Calculated properties

Compound; System; Theory; Remark; Result
amorphous oxide with a metal composition of In:Ga:Zn = 1:3:6; "O atom (bonded to 1 In, 1 Ga and 1 Zn; 3.78 Å from the defect) at an O vacancy holding one H (charge +1; as H on metal; the missing O was bonded to 3 In and 1 Zn; nearest metals In at 2.2 Å, In at 2.5 Å, Zn at 2.5 Å, In at 2.5 Å and In at 3.0 Å)"; r2SCAN; "not checked against measurements; a learned potential made the glass; without the cell's charged background, about 0.2 eV higher per unit of positive charge; with the core hole its sign may differ"; "initial-state contribution to the O 1s binding energy shift from the average over O atoms in the defect-free film 0.18 eV; O 1s binding energy shift without final-state effects, relative to the same atom in the absence of the defect -0.07 eV"
amorphous gallium-zinc oxide (1:1 Ga:Zn); "O atom (bonded to 1 Ga and 2 Zn; 2.47 Å from the defect) at an O vacancy holding one H (charge -1; as H on metal; the missing O was bonded to 2 Ga and 2 Zn; nearest metals Ga at 1.1 Å, Ga at 1.7 Å, Zn at 2.3 Å, Zn at 2.4 Å and Zn at 3.5 Å)"; r2SCAN; "not checked against measurements; a learned potential made the glass; metals trap two of the electrons; without the cell's charged background, about 0.2 eV higher per unit of positive charge; with the core hole its sign may differ"; "initial-state contribution to the O 1s binding energy shift from the average over O atoms in the defect-free film -0.27 eV; O 1s binding energy shift without final-state effects, relative to the same atom in the absence of the defect -0.26 eV"
amorphous oxide with a metal composition of In:Ga:Zn = 5:1:6; "O atom (bonded to 2 In and 1 Ga; 1.80 Å from the defect) at interstitial H (charge +1; as a hydroxyl; nearest metals Ga at 2.4 Å, In at 2.6 Å, Zn at 2.9 Å, In at 3.1 Å and In at 3.2 Å)"; r2SCAN; "not checked against measurements; a learned potential made the glass; without the cell's charged background, about 0.2 eV higher per unit of positive charge; with the core hole its sign may differ"; "initial-state contribution to the O 1s binding energy shift from the average over O atoms in the defect-free film 0.04 eV; O 1s binding energy shift without final-state effects, relative to the same atom in the absence of the defect -0.03 eV"
amorphous gallium-zinc oxide (5:1 Ga:Zn); "O atom (bonded to 2 Ga and 1 Zn; 2.97 Å from the defect) at an O vacancy with one H 2.8 Å away (charge -1; as H on metal; the missing O was bonded to 3 Ga; the metals nearest to the vacant site are Ga at 1.5 Å, Ga at 1.6 Å, Ga at 2.3 Å, Ga at 2.9 Å and Ga at 3.1 Å)"; r2SCAN; "not checked against measurements; a learned potential made the glass; metals trap two of the electrons; without the cell's charged background, about 0.2 eV higher per unit of positive charge; with the core hole its sign may differ"; "initial-state contribution to the O 1s binding energy shift from the average over O atoms in the defect-free film -0.25 eV; O 1s binding energy shift without final-state effects, relative to the same atom in the absence of the defect -0.19 eV"
a-In2O3; "O atom (bonded to 4 In; 2.98 Å from the defect) at an O vacancy with one H 2.5 Å away (charge -1; as H on metal; the missing O was bonded to 3 In; the metals nearest to the vacant site are In at 1.7 Å, In at 2.0 Å, In at 2.5 Å, In at 3.3 Å and In at 4.0 Å)"; r2SCAN; "not checked against measurements; a learned potential made the glass; it may ionize in a larger cell; metals trap two of the electrons, and in HSE06 such forms are almost never as stable as charge +1; without the cell's charged background, about 0.2 eV higher per unit of positive charge; with the core hole its sign may differ"; "initial-state contribution to the O 1s binding energy shift from the average over O atoms in the defect-free film 0.12 eV; O 1s binding energy shift without final-state effects, relative to the same atom in the absence of the defect 0.14 eV"
amorphous oxide with a metal composition of In:Ga:Zn = 1:2:1; "O atom (bonded to 2 In and 1 Zn; 3.11 Å from the defect) at an O vacancy (charge 0; the missing O was bonded to 2 In, 1 Ga and 1 Zn; nearest metals Zn at 1.7 Å, In at 2.1 Å, In at 2.1 Å, Ga at 2.5 Å and In at 3.3 Å)"; r2SCAN; "not checked against measurements; a learned potential made the glass; with the core hole its sign may differ"; "initial-state contribution to the O 1s binding energy shift from the average over O atoms in the defect-free film -0.71 eV; O 1s binding energy shift without final-state effects, relative to the same atom in the absence of the defect -0.07 eV"
amorphous indium-gallium oxide (1:2 In:Ga); "O atom (bonded to 1 In and 2 Ga; 3.66 Å from the defect) at an O vacancy (charge +2; the missing O was bonded to 3 Ga; nearest metals Ga at 1.8 Å, Ga at 2.1 Å, Ga at 2.8 Å, In at 3.1 Å and Ga at 3.5 Å)"; r2SCAN; "not checked against measurements; a learned potential made the glass; without the cell's charged background, about 0.2 eV higher per unit of positive charge; with the core hole its sign may differ"; "initial-state contribution to the O 1s binding energy shift from the average over O atoms in the defect-free film -0.75 eV; O 1s binding energy shift without final-state effects, relative to the same atom in the absence of the defect -0.14 eV"
amorphous InGaZnO4 of low density (5.24 g/cm³); "O atom (bonded to 2 In and 2 Zn; 3.39 Å from the defect) at an O vacancy with one H 3.1 Å away (charge -1; as H on metal; the missing O was bonded to 1 In, 2 Ga and 1 Zn; the metals nearest to the vacant site are Zn at 1.6 Å, In at 2.0 Å, Ga at 2.3 Å, In at 3.2 Å and Ga at 3.4 Å)"; r2SCAN; "not checked against measurements; a learned potential made the glass; it may ionize in a larger cell; metals trap two of the electrons, and in HSE06 such forms are almost never as stable as charge +1; without the cell's charged background, about 0.2 eV higher per unit of positive charge; with the core hole its sign may differ"; "initial-state contribution to the O 1s binding energy shift from the average over O atoms in the defect-free film -0.39 eV; O 1s binding energy shift without final-state effects, relative to the same atom in the absence of the defect -0.09 eV"
amorphous gallium-zinc oxide (1:2 Ga:Zn); "O atom (bonded to 1 Ga and 3 Zn; to 1 Ga and 2 Zn without the defect; 3.34 Å from the defect) at an O vacancy (charge 0; the missing O was bonded to 1 Ga and 3 Zn; nearest metals Zn at 1.7 Å, Zn at 1.8 Å, Zn at 1.9 Å, Ga at 3.0 Å and Zn at 3.2 Å)"; r2SCAN; "not checked against measurements; a learned potential made the glass; includes a lasting rearrangement of the glass; with the core hole its sign may differ"; "initial-state contribution to the O 1s binding energy shift from the average over O atoms in the defect-free film -0.30 eV; O 1s binding energy shift without final-state effects, relative to the same atom in the absence of the defect -0.01 eV"
amorphous oxide with a metal composition of In:Ga:Zn = 1:1:2; "O atom (bonded to 2 Ga and 1 Zn; 2.78 Å from the defect) at an O vacancy holding two H (charge 0; as two H on metals; the missing O was bonded to 1 Ga and 2 Zn; nearest metals Ga at 1.9 Å, Zn at 1.9 Å, Zn at 2.1 Å, Zn at 3.1 Å and Ga at 3.3 Å)"; r2SCAN; "not checked against measurements; a learned potential made the glass; with the core hole its sign may differ"; "initial-state contribution to the O 1s binding energy shift from the average over O atoms in the defect-free film 0.21 eV; O 1s binding energy shift without final-state effects, relative to the same atom in the absence of the defect 0.03 eV"
amorphous In-Ga-Zn oxide (In:Ga:Zn = 2:3:1); "O atom (bonded to 3 In and 1 Zn; 3.90 Å from the defect) at interstitial H (charge -1; as H on metal; nearest metals In at 1.9 Å, In at 2.0 Å, Ga at 2.7 Å, In at 3.1 Å and Zn at 3.2 Å)"; r2SCAN; "not checked against measurements; a learned potential made the glass; usually not the lowest form at this charge; includes a lasting rearrangement of the glass; without the cell's charged background, about 0.2 eV higher per unit of positive charge; with the core hole its sign may differ"; "initial-state contribution to the O 1s binding energy shift from the average over O atoms in the defect-free film -0.20 eV; O 1s binding energy shift without final-state effects, relative to the same atom in the absence of the defect -0.30 eV"
amorphous In-Ga oxide (In:Ga = 1:5); "O atom (bonded to 1 In and 2 Ga; 2.84 Å from the defect) at an O vacancy holding two H (charge 0; as two H on metals; the missing O was bonded to 3 Ga; nearest metals Ga at 1.9 Å, Ga at 2.0 Å, Ga at 2.1 Å, Ga at 3.7 Å and Ga at 3.9 Å)"; r2SCAN; "not checked against measurements; a learned potential made the glass; with the core hole its sign may differ"; "initial-state contribution to the O 1s binding energy shift from the average over O atoms in the defect-free film -0.30 eV; O 1s binding energy shift without final-state effects, relative to the same atom in the absence of the defect 0.16 eV"
amorphous indium-zinc oxide (1:3 In:Zn); "O atom (bonded to 1 In and 3 Zn; 3.94 Å from the defect) at interstitial H (charge -1; as a hydroxyl; nearest metals Zn at 2.5 Å, Zn at 2.6 Å, Zn at 2.7 Å, Zn at 2.7 Å and Zn at 2.8 Å)"; r2SCAN; "not checked against measurements; a learned potential made the glass; it may ionize in a larger cell; metals trap two of the electrons, and in HSE06 such forms are almost never as stable as charge +1; includes a lasting rearrangement of the glass; without the cell's charged background, about 0.2 eV higher per unit of positive charge; with the core hole its sign may differ"; "initial-state contribution to the O 1s binding energy shift from the average over O atoms in the defect-free film 0.17 eV; O 1s binding energy shift without final-state effects, relative to the same atom in the absence of the defect -0.12 eV"
a-Ga2O3; "O atom (neighbours Ga at 1.85 Å (which has 4 O), Ga at 1.94 Å (5 O), Ga at 2.05 Å (5 O); 2.5 Å from the defect) at an O vacancy (charge +2; the missing O was bonded to 3 Ga; nearest metals Ga at 2.2 Å, Ga at 2.5 Å, Ga at 2.5 Å, Ga at 3.0 Å and Ga at 3.6 Å)"; r2SCAN; "not checked against measurements; a learned potential made the glass; without the cell's charged background, about 0.2 eV higher per unit of positive charge; with the core hole its sign may differ"; "initial-state contribution to the O 1s binding energy shift from the average over O atoms in the defect-free film -0.53 eV; O 1s binding energy shift without final-state effects, relative to the same atom in the absence of the defect -0.70 eV"
amorphous oxide with a metal composition of In:Ga:Zn = 2:1:2; "O atom (bonded to 2 In and 1 Zn; 3.12 Å from the defect) at an O vacancy with one H 2.2 Å away (charge -1; as H on metal; the missing O was bonded to 1 In and 3 Zn; the metals nearest to the vacant site are Zn at 1.5 Å, In at 1.9 Å, Zn at 2.4 Å, Zn at 2.5 Å and Zn at 3.7 Å)"; r2SCAN; "not checked against measurements; a learned potential made the glass; metals trap two of the electrons, and in HSE06 such forms are almost never as stable as charge +1; without the cell's charged background, about 0.2 eV higher per unit of positive charge; with the core hole its sign may differ"; "initial-state contribution to the O 1s binding energy shift from the average over O atoms in the defect-free film -0.48 eV; O 1s binding energy shift without final-state effects, relative to the same atom in the absence of the defect 0.00 eV"
amorphous indium-zinc oxide (2:1 In:Zn); "O atom (bonded to 3 In and 1 Zn; 2.67 Å from the defect) at interstitial H (charge -1; as H on metal; nearest metals In at 1.8 Å, Zn at 2.2 Å, Zn at 2.5 Å, In at 2.7 Å and In at 3.0 Å)"; r2SCAN; "not checked against measurements; a learned potential made the glass; usually not the lowest form at this charge; includes a lasting rearrangement of the glass; without the cell's charged background, about 0.2 eV higher per unit of positive charge; with the core hole its sign may differ"; "initial-state contribution to the O 1s binding energy shift from the average over O atoms in the defect-free film 0.05 eV; O 1s binding energy shift without final-state effects, relative to the same atom in the absence of the defect -0.06 eV"
amorphous indium-zinc oxide (1:2 In:Zn); "O atom (bonded to 1 In and 3 Zn; 2.39 Å from the defect) at an O vacancy holding one H (charge -1; as H on metal; the missing O was bonded to 2 In and 2 Zn; nearest metals In at 1.9 Å, Zn at 2.1 Å, Zn at 2.1 Å, In at 2.2 Å and Zn at 3.5 Å)"; r2SCAN; "not checked against measurements; a learned potential made the glass; it may ionize in a larger cell; metals trap two of the electrons, and in HSE06 such forms are almost never as stable as charge +1; without the cell's charged background, about 0.2 eV higher per unit of positive charge; with the core hole its sign may differ"; "initial-state contribution to the O 1s binding energy shift from the average over O atoms in the defect-free film -0.20 eV; O 1s binding energy shift without final-state effects, relative to the same atom in the absence of the defect 0.02 eV"
amorphous In-Zn oxide (In:Zn = 5:1); "O atom (bonded to 2 In and 2 Zn; to 3 In and 1 Zn without the defect; 2.76 Å from the defect) at an O vacancy holding two H (charge 0; as two H on metals; the missing O was bonded to 3 In; nearest metals In at 1.8 Å, In at 2.2 Å, In at 2.3 Å, In at 3.1 Å and In at 3.3 Å)"; r2SCAN; "not checked against measurements; a learned potential made the glass; includes a lasting rearrangement of the glass; with the core hole its sign may differ"; "initial-state contribution to the O 1s binding energy shift from the average over O atoms in the defect-free film -0.23 eV; O 1s binding energy shift without final-state effects, relative to the same atom in the absence of the defect -0.12 eV"
amorphous oxide with a metal composition of In:Ga:Zn = 1:3:2; O atom (neighbours Ga at 1.83 Å (which has 4 O), Ga at 1.86 Å (4 O), Zn at 1.99 Å (4 O)), undefected host, quenched structure no. 8; r2SCAN; "not checked against measurements; a learned potential made the glass"; initial-state contribution to the O 1s binding energy shift from the average over O atoms in the defect-free film 0.07 eV
amorphous In-Ga oxide (In:Ga = 1:1); "O atom (bonded to 3 In; 3.19 Å from the defect) at an O vacancy with one H 2.6 Å away (charge -1; as H on metal; the missing O was bonded to 2 In and 1 Ga; the metals nearest to the vacant site are Ga at 1.6 Å, In at 1.9 Å, In at 2.0 Å, Ga at 3.6 Å and In at 3.7 Å)"; r2SCAN; "not checked against measurements; a learned potential made the glass; metals trap two of the electrons, and in HSE06 such forms are almost never as stable as charge +1; without the cell's charged background, about 0.2 eV higher per unit of positive charge; with the core hole its sign may differ"; "initial-state contribution to the O 1s binding energy shift from the average over O atoms in the defect-free film -0.02 eV; O 1s binding energy shift without final-state effects, relative to the same atom in the absence of the defect -0.05 eV"
amorphous In-Ga-Zn oxide (In:Ga:Zn = 4:1:1); "O atom (bonded to 4 In; 3.17 Å from the defect) at an O vacancy (charge 0; the missing O was bonded to 4 In; nearest metals In at 2.0 Å, In at 2.1 Å, In at 2.5 Å, In at 2.7 Å and Ga at 3.4 Å)"; r2SCAN; "not checked against measurements; a learned potential made the glass; with the core hole its sign may differ"; "initial-state contribution to the O 1s binding energy shift from the average over O atoms in the defect-free film 0.18 eV; O 1s binding energy shift without final-state effects, relative to the same atom in the absence of the defect -0.03 eV"
amorphous In-Zn oxide (In:Zn = 1:1); "O atom (bonded to 3 In and 1 Zn; 2.95 Å from the defect) at an O vacancy with one H 2.0 Å away (charge -1; as H on metal; the missing O was bonded to 3 In and 1 Zn; the metals nearest to the vacant site are Zn at 1.5 Å, In at 2.0 Å, In at 2.3 Å, In at 2.8 Å and In at 3.0 Å)"; r2SCAN; "not checked against measurements; a learned potential made the glass; it may ionize in a larger cell; metals trap two of the electrons, and in HSE06 such forms are almost never as stable as charge +1; without the cell's charged background, about 0.2 eV higher per unit of positive charge; with the core hole its sign may differ"; "initial-state contribution to the O 1s binding energy shift from the average over O atoms in the defect-free film 0.31 eV; O 1s binding energy shift without final-state effects, relative to the same atom in the absence of the defect 0.06 eV"
amorphous oxide with a metal composition of In:Ga:Zn = 3:2:1; "O atom (bonded to 2 In and 1 Ga; to 3 In and 1 Ga without the defect; 3.02 Å from the defect) at an O vacancy holding one H (charge -1; as H on metal; the missing O was bonded to 4 In; nearest metals In at 1.9 Å, In at 2.1 Å, In at 2.4 Å, In at 2.9 Å and Ga at 3.5 Å)"; r2SCAN; "not checked against measurements; a learned potential made the glass; it may ionize in a larger cell; metals trap two of the electrons, and in HSE06 such forms are almost never as stable as charge +1; without the cell's charged background, about 0.2 eV higher per unit of positive charge; with the core hole its sign may differ"; "initial-state contribution to the O 1s binding energy shift from the average over O atoms in the defect-free film 0.21 eV; O 1s binding energy shift without final-state effects, relative to the same atom in the absence of the defect -0.09 eV"
amorphous oxide with a metal composition of In:Ga:Zn = 2:1:3; "O atom (bonded to 1 In, 1 Ga and 2 Zn; 3.85 Å from the defect) at an O vacancy holding two H (charge +2; as one H on metal and a hydroxyl; the missing O was bonded to 4 In; nearest metals In at 2.2 Å, In at 2.2 Å, In at 2.5 Å, Zn at 3.0 Å and In at 3.1 Å)"; r2SCAN; "not checked against measurements; a learned potential made the glass; includes a lasting rearrangement of the glass; without the cell's charged background, about 0.2 eV higher per unit of positive charge; with the core hole its sign may differ"; "initial-state contribution to the O 1s binding energy shift from the average over O atoms in the defect-free film -0.41 eV; O 1s binding energy shift without final-state effects, relative to the same atom in the absence of the defect 0.04 eV"